| formula | space group | case | theory | remark | result |
|---|---|---|---|---|---|
| the reaction ScCp2Cl* → ScCp2* + Cl* on Al/Sc-terminated Al3Sc(111) precovered with 10.3 H per nm² | - | 2.03 nm² cell | r²SCAN+rVV10//rev-vdW-DF2 | the same calculation in rev-vdW-DF2 missed its lab check on clean surfaces' barriers | activation energy from the adsorbed reactant 0.69 eV; transition-state energy relative to that on the clean surface, both referenced to the gas phase 0.70 eV |
| gaseous Co(NH2)(iPr-amd) | - | name: amido(N,N'-diisopropylacetamidinato)cobalt | PBE0-D3(BJ)//ωB97X-D3(BJ) | not checked against measurements; a ground state's spin is unsure | adiabatic ionization energy 6.94 eV |
| gas-phase silylation Cu(iPr-amd) + SiHCl3 → Cu(SiCl3) + HiPr-amd | - | HiPr-amd: N,N'-diisopropylacetamidine, iPr-amd: N,N'-diisopropylacetamidinate | PBE0-D3(BJ)//ωB97X-D3(BJ) | not checked against measurements; the saddle lies below the separated products | enthalpy of activation at 298 K (singlet pathway, from separated reactants) -57.4 kJ/mol |
| HfO2 | No. 29 | N_O-H_i associate, charge state +2, 3-fold coordinated O site, C1 symmetry | PBEsol at r²SCAN's lattice | - | H···O distance from the defect H atom to the nearest acceptor it points toward 2.185 Å; N-H bond distance at the defect site 1.033 Å |
| Sb2Te3 | No. 166 | tetradymite structure, uniaxial tensile stress along [10-10] | rev-vdW-DF2 | past the first instability in r2SCAN+rVV10 | σ_true (tension, ε = 22.5%) 5.66 GPa; σ_true (tension, ε = 25%) 5.73 GPa; σ_true (tension, ε = 27.5%) 5.61 GPa |
| V_O + S near the interface of a-Al2O3 on a-SiO2 | - | 0.6 angstroms inside the Al2O3 (amorphous) from interface 1 | r2SCAN meta-GGA | one site in one model; one charge is only metastable; the glass itself may hold the carrier; includes a wider rearrangement of the stack; its depth differs with its charge; the same calculation in HSE06 missed its lab check | ε(+3/+2) − E_VBM, a-Al2O3 -0.27 eV |
| a-In-Ga-Zn-O (In:Ga:Zn = 4:2:3) containing an O_i defect | - | at a site where it rests at charge 0 as a peroxide ion, with O bonded to In at 2.12 Å, In at 2.20 Å, In at 2.55 Å, and O bonded to Zn at 1.94 Å, In at 2.18 Å, Ga at 2.23 Å | HSE06 hybrid DFT | a learned potential made the glass; not checked against measurements, and a related check on crystals missed; a single hole may be bound too weakly; one site in one model; includes a lasting rearrangement of the glass | E_c − ε(0/-) 0.51 eV |
| argutite (GeO2) | - | Pd_Ge defect, M_tot = 0 μ_B at q = 0, M_tot = 1 μ_B at q = -1 | HSE06 hybrid DFT | - | ε(0/-) − E_v 2.90 eV; E_c − ε(0/-) 0.88 eV |
| amorphous In-Ga-Zn oxide (In:Ga:Zn = 2:1:3) | - | Zn atom (bonded to 4 O; 3.38 Å from the defect) at interstitial H (charge -1; as a hydroxyl; nearest metals Ga at 2.3 Å, Zn at 2.6 Å, Ga at 2.6 Å, In at 2.8 Å and In at 2.8 Å) | HSE06 on r²SCAN geometries | such values missed their lab check; a learned potential made the glass; metals trap two of the electrons, and in HSE06 such forms are almost never as stable as charge +1; includes a lasting rearrangement of the glass | ⁶⁷Zn NQCC (C_Q) 20.4 MHz |
| α-cristobalite SiO2(101) with 4.9 single silanols per nm² | - | reaction O-Mn(iPr-amd)* + NH3 → O-Mn(NH2)* + HiPr-amd (co-reactant's ligand exchange; following O-H* + Mn(iPr-amd)2 → O-Mn(iPr-amd)* + HiPr-amd; the grafted Mn is bonded to one O and one OH of the surface; iPr-amd = N,N'-diisopropylacetamidinato), 1.63 nm² cell | r²SCAN+rVV10 | this method missed its lab check on barriers; a barrierless path may exist | activation barrier relative to the adsorbed state 0.90 eV; apparent activation energy (TS relative to the separated reactants) 0.03 eV; reverse barrier from the adsorbed products 0.03 eV |
| SiH3N(CH3)2* dissociation into SiH2N(CH3)2* and H* on the Si-terminated (112) surface of tetragonal WSi2 with 8.0 preadsorbed Cl atoms per nm² | - | lateral cell area: 1.24 nm² | rev-vdW-DF2 | the layer has a lower arrangement that the search missed; the surface itself rearranges; may include a further rebuilding of the surface | length of the breaking Si-H bond in the transition state 2.38 Å; ν_imag of the transition state (magnitude, slab frozen) 503 1/cm; net adsorbate charge at the transition state from Bader analysis -0.06 e; E_ZPE(TS) − E_ZPE(IS) -0.03 eV |
| ordered Hf0.5Zr0.5O2 | No. 7 | Al_Hf-W_Hf associate, polar orthorhombic phase, Hf and Zr in alternate (001) planes, charge 0, spin 1/2, about C1 symmetry, nucleus: O with 1 W at 2.04 Å, 2 Zr at 2.15 to 2.34 Å and 1 Hf at 2.31 Å, 2.04 Å from the atom with the most spin | HSE06 hybrid DFT | - | smallest-magnitude principal value of the ¹⁷O hyperfine tensor 4.90 MHz; ¹⁷O principal hyperfine coupling constant (middle by magnitude) 6.12 MHz; ¹⁷O principal hyperfine coupling constant (largest in magnitude) -10.1 MHz; core spin-polarisation contribution to A_iso(¹⁷O) 2.36 MHz |
| the reaction Ru(C6H6)(chd)* → Ru(chd)* + C6H6* on Ru(10-15) precovered with 5.9 O per nm² | - | 1.69 nm² cell, chd: 1,3-cyclohexadiene | harmonic transition-state theory on rev-vdW-DF2 | this method missed its lab check on clean surfaces' barriers; the layer rearranges into a higher form than its reference, and a lower one may exist; an adsorbate's ring lies on the surface, and has nearly left its metal; the search may have missed a lower arrangement of the layer; may be too fast, as any rise to the separated fragments isn't counted | log10 of the forward rate constant in s⁻¹ at 200 °C 9.7; log10 of the forward rate constant in s⁻¹ at 300 °C 10.3; log10 of the forward rate constant in s⁻¹ at 400 °C 10.7 |
| clean Ir(111) | - | ordered monolayer of the phosphonic acid C12H27O3P (R-PO(OH)2 → RPO3* + H2, R = dodecyl), 5.24 molecules/nm², 1 per cell | r²SCAN+rVV10 on rev-vdW-DF2 geometries | not checked against measurements | bare-substrate work function 5.64 eV |
| zinc blende InP | No. 216 | Mg_In-P_In associate, charge 0, spin 1/2, about C1 symmetry, nucleus: P with 1 P at 2.27 Å and 3 In at 2.61 to 2.65 Å, 4.05 Å from the atom with the most spin | PBEsol on HSE06 geometries | the isotropic part lacks core polarization; in a test radical the isotropic part was over 25% off the all-electron value | A_iso(³¹P) 133 MHz; b(³¹P) (A∥ = a + 2b) 20.0 MHz |
| interstitial oxygen near the interface between Al2O3 and Ge(001) | - | 6.7 Å into the Ge from interface 2, the lower (001) face of Ge against Al2O3, bonded to 2 Ge at charge 0 | r2SCAN meta-GGA | one site in one model; shallow levels aren't counted | equilibrium charge state for any Fermi level position in the Ge gap 0.00 e |
| bare Cu(111) | - | N atom (bonded to 2 C and Hf; N-C 1.45 Å, N-Hf 2.04 Å) of intact adsorbed Hf(NEtMe)4, coverage 0.67 per nm² | r²SCAN+rVV10 | - | height above the topmost non-hydrogen atom of the adsorbate-free surface 3.0 Å |
| non-crystalline In-Zn oxide of metal composition In:Zn = 5:1 | - | O atom (bonded to 1 In and 3 Zn; 3.21 Å from the defect) at an O vacancy holding one H (charge +1; as H on metal; the missing O was bonded to 3 In and 1 Zn; nearest metals In at 2.1 Å, In at 2.2 Å, In at 2.6 Å, Zn at 3.3 Å and In at 3.4 Å) | LAK on r²SCAN geometries | such values missed their lab check; a learned potential made the glass | ¹⁷O quadrupolar coupling constant C_Q 2.83 MHz |
| surface reaction Si3H8(ads) → SiH3SiH2SiH2(ads) + H(ads) on Ni/Si-terminated NiSi(111) initially covered with CH2CHCH2 at 1.7 per nm² | - | lateral cell area: 1.16 nm² | harmonic transition-state theory on rev-vdW-DF2 | this method missed its lab check on clean surfaces' barriers; the saddle has no imaginary mode on a rigid slab; any barrier to entering the layer is left out; the saddle is mainly another motion than the bond's breaking | log10 of the reactive sticking probability at 300 °C, assuming no blocking by the layer -0.3 |
| H-covered Ge(111) | - | reaction GeH4(g) + H* → GeH3* + H2(g) (exchange with a surface group; the molecule's Ge atom gives one of its own H atoms to the leaving group, and takes the surface's) at a surface Ge atom, 1.25 nm² cell | ωB97M-V//r²SCAN+rVV10 with a CCSD(T) cluster correction | not checked against measurements | ΔE_ads before reaction (negative if bound) -0.16 eV; reaction energy from separated reactants to separated products -0.44 eV; pre-desorption reaction energy, from separated reactants to adsorbed products -0.48 eV; desorption energy of the gaseous product 0.04 eV |
| GaF3(01-12) at its fivefold site | - | ligand transfer F* + HBr → Br* + HF, which hands Br to a top Ga atom (originally bonded to 5 F), 2.01 nm² cell | ωB97M-V//r²SCAN+rVV10 | r2SCAN+rVV10 missed its lab check on barriers; a higher saddle may lie on the way; a lower path may exist; the saddle covers only a later part of the step; the saddle covers only part of the step | reverse barrier from the adsorbed products 1.21 eV |
| (0001)-oriented α-Al2O3 with its surface hydroxylated to 15.3 bridging OH per nm² | - | Cl atom (bonded to Al; accepting an H bond from O; Cl-Al 2.15 Å; one of 2 alike) of intact adsorbed Al2Cl6, coverage 0.73 × 10¹⁴ cm⁻² | PBEsol ΔSCF on r²SCAN+rVV10 geometries | its lab check passed, but had no case like this; partly dissociated, with a bond stretched by over 18% | Cl 2p3/2 core-level binding energy (CLBE, from the surface's pre-adsorption vacuum level, aligned to one measured peak) 202.79 eV |
| clean Mo(110) | - | C atom (bonded to 3 H and C; one of 8 alike) of intact adsorbed Hf(OiPr)4, coverage 0.65 × 10¹⁴ cm⁻² | r²SCAN ΔSCF on r²SCAN+rVV10 geometries | its lab check passed, but had no case like this | C 1s core-level binding energy relative to E_F (calibrated against one experimental peak) 284.88 eV |
| hydroxylated wurtzite ZnO(0001), with 5.6 bridging OH per nm² | - | Cl atom (in Cl4Ta; bonded to Ta, and to Zn of the surface) of reacted TaCl5 (split into Cl4Ta (on O and Zn) and Cl (on Zn)), coverage 0.92 per nm² | r²SCAN ΔSCF on r²SCAN+rVV10 geometries | its lab check passed, but had no case like this; the slab has an unscreened polarization field; the slab's own field lowers the top's lines by roughly 0.2 eV against the substrate's; other products may be lower | Cl 2p3/2 core-level binding energy (CLBE, from the surface's pre-adsorption vacuum level, aligned to one measured peak) 201.80 eV |
| amorphous In2O3 | - | In atom (bonded to 6 O; 3.66 Å from the defect) at an O vacancy with one H 3.3 Å away (charge -1; as H on metal; the missing O was bonded to 3 In; the metals nearest to the vacant site are In at 1.4 Å, In at 1.9 Å, In at 2.3 Å, In at 3.1 Å and In at 3.8 Å) | r2SCAN meta-GGA | not checked against measurements; a learned potential made the glass; metals trap two of the electrons, and in HSE06 such forms are almost never as stable as charge +1; without the cell's charged background, about 0.2 eV higher per unit of positive charge; with the core hole its sign may differ | In 1s XPS binding energy shift (initial-state approximation) referenced to the mean of all In sites in the defect-free film 0.04 eV; In 1s BE shift (initial state only, same atom, defective minus pristine) 0.00 eV |
| single Ni adatom on monolayer h-BN under 1.5% of biaxial tension | - | - | transition-state theory on rev-vdW-DF2 | the same calculation in r2SCAN+rVV10 missed its lab check on barriers; the prefactor is assumed, and may be tenfold off | single-path hopping rate in the most favorable direction at 25 °C 1.3e+06 s⁻¹; single-path hopping rate in the most favorable direction at 100 °C 3.6e+07 s⁻¹; single-path hopping rate in the most favorable direction at 250 °C 1.7e+09 s⁻¹; single-path hopping rate in the most favorable direction at 400 °C 1.5e+10 s⁻¹ |
| clean Al(111) | - | ordered monolayer of the alkyne C6H10 (R-C≡CH → RCC* + ½ H2, R = butyl), 4.15 molecules/nm², 2 per cell | rev-vdW-DF2 | this kind of calculation missed its lab check; such changes were mostly too negative; a thicker slab binds a little more weakly | work function change upon coating -1.16 eV |
| a free-standing (111) film of 6 cation layers cut from monoclinic (P21/c) ZrO2 | - | bare, doped with 1 Ge for Zr per 49 Å² cell, dopants in the second cation layer | r²SCAN on r²SCAN+rVV10 geometries | the same calculation in r2SCAN+rVV10 missed its lab check | Ge segregation energy from the middle of the slab, negative values favourable -0.379 eV per Ge |
| ZnGaInO4 | No. 10 | W_In-Zn_Ga associate, Ga and Zn ordered in rows, charge 0, spin 1, on the In site with 6 O at a mean 2.19 Å, about Cs symmetry, nucleus: In with 6 O at 2.14 to 2.24 Å, 3.34 Å from the atom with the most spin, mean of 2 alike | PBEsol on HSE06 geometries | sensitive to the k-mesh; the isotropic part lacks core polarization | ¹¹⁵In isotropic hyperfine constant 397 MHz; axial hyperfine parameter b for indium-115 (with A∥ = a + 2b) 2.71 MHz |
| O vacancy with 2 N in place of 2 O beside it near the interface of monoclinic HfO2(001) on amorphous SiO2 | - | distance to interface 1 = 0.2 Å, in m-HfO2 | HSE06 hybrid DFT | one site in one model; a metastable level; involves a charge at which two N have bonded as N2 or its anion; the defect moves or rebonds away from this site; its depth differs with its charge; this method missed its lab check | height of the +6/+5 charge-state transition level above the valence band maximum of monoclinic HfO2 2.95 eV |
| first transition state for breaking the Si-N bond between Si(NH2)2(OH) and NHSiH3 in a SiN cluster model by F⁻ in aqueous solution | - | no further explicit waters, etchant at 1 mol/L, associative path; at this point: Si-F forms | ωB97M-V/SMD//B3LYP-D4 | - | Si-N WBO (bond to leaving group) 0.71; intrinsic atomic orbital (IAO) charge on the Si center 1.78 e; net atomic charge of the leaving N from IAO population analysis -1.21 e; Wiberg bond order of the Si–F bond being formed 0.18 |
| Si-I | - | Cu_i defect, q = +1 | HSE06 (partly with r²SCAN force constants) + T-matrix | not checked against measurements | ν_res, lowest resonant scattering frequency of phonons, sharp or broad, from phase shifts 2.1 THz |